Cd3SSe2 (Cmc21, no. 36) / r²SCAN / V/N: 27.7 Å³ per atom
MgFeF6 (R-3, no. 148) / GGA-PBEsol (remark: doubtful: two programs disagree under PBEsol) / V/N: 12.7 Å³ per atom
YAgSe2 (P-3m1, no. 164) / GGA-PBEsol / bulk modulus B0: 68 GPa
BeZn3Te3S (Cm, no. 8) / HSE06 (remark: doubtful: it includes the strain energy of another functional's geometry) / mixing energy relative to BeZn3Te4 and BeZn3S4 in the I-42m structure: 33.66 meV/atom
ScZr4 (I4/m, no. 87) / rev-vdW-DF2 / DOS within ~0.2 eV of EF: 1.524 states/eV per atom
CaRuO4F (C2/m, no. 12) / AM05 / calculated electronic band gap: 0.00 eV
Ti3Cu4 (I4/mmm), -1% biaxial strain in the (001) plane / EAM (force field) (remark: doubtful: it relaxed to a cell whose proportions differ from the given one's by over 8%) / lowest zone-center optical phonon frequency (negative if imaginary): 97.66 1/cm
Ta2Se5 (Cmmm, no. 65) / HISS / DOS within ~0.2 eV of EF: 0.316 states/eV per atom
Al3P2As (Imm2, no. 44), at a pressure of 3 GPa / GGA-PBEsol / V/N: 20.5 Å³ per atom
CaInI3 (Cmcm, no. 63) / r²SCAN / calculated electronic band gap: 3.28 eV
HfPdAuGa (F-43m) / HSE06 / calculated electronic band gap: 0.00 eV
HgCdSSe (P63mc, no. 186) / r²SCAN (remark: doubtful: the gap is so narrow that the bands may be inverted) / hole effective mass (harmonic mean over directions): 0.085 m_e